DFT results

Compound & Space group & Theory & Volume-specific absorption cross-section σ$_{abs}$/V of a small sphere in H₂O (400–700 nm) [μm²/μm³] & Volume-specific absorption cross-section σ$_{abs}$/V of a small sphere in H₂O (700–1350 nm) [μm²/μm³] \\
\hline
cubic ScNiRuZn intermetallic & F$\bar{4}$3m, cubic & r2SCAN & 15 & 5.4 \\
rhombohedral Cs$_{2}$YZn$_{3}$F$_{12}$ (cesium yttrium zinc fluoride) & R$\bar{3}$m, rhombohedral & r2SCAN & 2.4 & 11 \\
cubic Hf$_{6}$PtAu intermetallic & Pm$\bar{3}$, cubic & r2SCAN & 16 & 3.9 \\
tetragonal Ba$_{2}$Pd$_{3}$Sn$_{4}$Bi intermetallic & P$\bar{4}$m2, tetragonal & r2SCAN & 21 & 6.2 \\
monoclinic Ni$_{4}$ZnSb (nickel zinc antimonide) & C2/m, monoclinic & r2SCAN & 24 & 6.1 \\
cubic Nb$_{6}$IrGa intermetallic & Pm$\bar{3}$, cubic & r2SCAN & 10 & 2.6 \\
HfZr6Zn2 & P-1 & r2SCAN & 14 & 4.1 \\
orthorhombic Nb$_{12}$RuAl$_{3}$ intermetallic & Pmmm, orthorhombic & r2SCAN & 11 & 3.2 \\
orthorhombic SrCu$_{3}$Al$_{2}$ intermetallic & Cmcm, orthorhombic & r2SCAN & 20 & 5.6 \\
hexagonal Ca$_{3}$AuIn$_{3}$Sn$_{2}$ intermetallic & P$\bar{6}$2m, hexagonal & r2SCAN & 14 & 3.3 \\
tetragonal ZrZn$_{7}$ intermetallic & P4/mmm, tetragonal & r2SCAN & 8.9 & 4.4 \\
monoclinic Ba6 Br3 Cl1 P2 & C2/m, monoclinic & r2SCAN+rVV10 & 9.0 & 24 \\
monoclinic CaPtSn$_{2}$ intermetallic & P2$_{1}$/m, monoclinic & r2SCAN & 19 & 8.4 \\
rhombohedral BaPdZnAl intermetallic & R3m, rhombohedral & r2SCAN & 36 & 6.0 \\
Heusler TiMnCo$_{2}$ & - & r2SCAN & 7.3 & 3.9 \\
tetragonal Y$_{2}$RuAg intermetallic & P4/mmm, tetragonal & r2SCAN & 21 & 5.7 \\